First-principles data

| Formula | Symmetry | Method | Result |
|---|---|---|---|
| Pt₄PbSr₄O₁₁ | P1̄, #2 | DFT (r2SCAN) | energy above the ground-state hull 0.0 meV per atom; cohesive energy 4.98 eV atom⁻¹; crystal density 8.76 g/cc; E_form (SOC) -1.779 eV atom⁻¹ |
| Cu₃YPb₂Ba₂O₈ | P222₁, #17 | r2SCAN+U | Y 4d electron count per atom (filled states) 1.2; occupied Y 4d band center relative to the valence band maximum -3.53 eV; Cu 3d electron count per atom (filled states) 9.4; occupied Cu 3d band center relative to the valence band maximum -3.46 eV; O 2p electron count per atom (filled states) 5.1; occupied O 2p band center relative to the valence band maximum -2.61 eV |
| C₂N₃S₃ | P2₁/c, #14 | r2SCAN+rVV10 | electron DOS effective mass 5.4 m_0; effective conduction band density of states (300 K) 3.1e+20 cm^-3; spacing of the two lowest conduction bands in the spin channel of the CBM 0.00 eV; valence-band hole effective mass 13 m_0; hole density-of-states effective mass 9.8 m_0; effective density of states in the valence band at 300 K 7.7e+20 cm^-3 |
| CsK2Cu3P2 | R-3m | r2SCAN+rVV10 | Cu–P nearest-neighbor distance 2.23 Å; K–P nearest-neighbor distance 3.31 Å; Cs–K nearest-neighbor distance 3.64 Å |
| TcTlF₆ | R3̄m, #166 | DFT (r2SCAN) | energy above the ground-state hull 0.0 meV per atom; cohesive energy 4.00 eV atom⁻¹; crystal density 5.40 g/cc; E_form (SOC) -2.272 eV atom⁻¹ |
| CrMnPt6 | P-6m2 | DFT (r2SCAN) | Pt–Pt nearest-neighbor distance 2.73 Å; Cr–Pt nearest-neighbor distance 2.75 Å; Mn–Pt nearest-neighbor distance 2.75 Å |
| ZnCuTi₄ | P4/mmm, #123 | DFT (r2SCAN) | mean imaginary part of the interband dielectric function from 800 to 2500 nm 35 |
| Na₆RbSbO₆ | R3̄m, #166 | DFT (r2SCAN) | effective mass of holes in the a–b plane 7.6 m_0; hole effective mass along [001] 14 m_0 |
| Cu₂YSr | Amm2, #38 | DFT (r2SCAN) | strontium 4d density of states at the Fermi energy per eV per strontium atom 0.65; yttrium 4d density of states at the Fermi energy per eV per yttrium atom 1.33; copper 3d density of states at the Fermi energy per eV per copper atom 0.070 |
| In₂BiS₄ | P4/nnc, #126 | r2SCAN+rVV10 | magnitude of the S quadrupole coupling constant 9.14 MHz; highest NQR transition frequency for S 4.68 MHz |
| CaAu2Al4 | Pnma | DFT (r2SCAN) | Au–Al nearest-neighbor distance 2.60 Å; Ca–Al nearest-neighbor distance 3.05 Å |
| Al₂AgCr | P4/mmm, #123 | DFT (r2SCAN) | reflectance trough wavelength 700 nm; reflectance at the dip minimum 48 % |
| Ga₆CoLa₂ | Fm3̄m, #225 | DFT (r2SCAN) | bulk modulus 77 GPa |
| Sr₃Cs₄F₁₀ | I4/mmm, #139 | DFT (r2SCAN) | Cs 5p electron count per atom (filled states) 5.9; occupied Cs 5p band center relative to the valence band maximum -5.04 eV; F 2p electron count per atom (filled states) 5.8; occupied F 2p band center relative to the valence band maximum -0.66 eV |
| C₁₆H₁₂BrNO | P1̄, #2 | r2SCAN+rVV10 | electron DOS effective mass 4.5 m_0; effective conduction band density of states (300 K) 2.4e+20 cm^-3; energy separation to the next conduction band 0.12 eV; valence-band hole effective mass 7.6 m_0; hole density-of-states effective mass 4.8 m_0; effective density of states in the valence band at 300 K 2.7e+20 cm^-3 |
| Ag₃Mg | I4/mmm, #139 | DFT (r2SCAN) | unscreened Drude plasma frequency ħω_p 8.85 eV; minimum Drude plasma frequency over polarization directions 8.76 eV; lowest plasmon energy 7.26 eV; Q_LSP (−ε′/ε″) at 633 nm 9.3; total solar absorptance of an opaque surface 12 %; visible light transmittance of a 10 nm film 60 % |
| NbRbI₆ | C2/c, #15 | r2SCAN+rVV10 | calculated Eg^dir (with SOC) 0.43 eV |
| Y2Pd2In3 | C2/m | DFT (r2SCAN) | Im ε_inter at ħω = 0.5 eV 82; Im ε_inter at ħω = 0.75 eV 52; Im ε_inter at ħω = 1 eV 33; Im ε_inter at ħω = 1.25 eV 27; Im ε_inter at ħω = 1.5 eV 20; Im ε_inter at ħω = 2 eV 15 |
| In₂ZnLa₃ | P4/mmm, #123 | DFT (r2SCAN) | magnitude of the In quadrupole coupling constant 118 MHz; highest NQR transition frequency for In 19.6 MHz |
| NaV2Cl6 | C2/m | hybrid DFT (HSE06) | calculated smallest direct band-gap energy Eg,dir 1.04 eV |
| Pt3Ge | I4/mcm | DFT (r2SCAN) | volume per atom 15 Å^3/atom |
| AgMgSc₂ | P4/mmm, #123 | DFT (r2SCAN) | average Bader charge of Sc 1.29 e; average Bader charge of Ag -2.58 e |
| TiLaAs₂ | R3̄m, #166 | DFT (r2SCAN) | density of states at the Fermi level 0.46 per eV per atom |
| Ba₃GeAs₄ | Pnma, #62 | r2SCAN+rVV10 | me*[010] 0.26 m_0; effective mass of electrons along the crystallographic c axis 3.8 m_0; conduction-band effective mass along a 4.2 m_0 |